DFT results

Q: What does r2SCAN give for the Zn_Cu + C_i defect complex in copper (Cu) (Fm-3m, cubic) (108-site supercell, 3.14 Å apart, sharing 3 host neighbours, C beside 6 Cu)?
A: The change in the relaxation volume on pairing is -0.1 Å³, the largest displacement of a host atom is 0.13 Å, the Bader charge of Zn is 0.29 e, the shortest Zn-Cu distance is 2.52 Å, the displacement of Zn off the lattice site is 0.04 Å and the Bader charge of C is -0.94 e.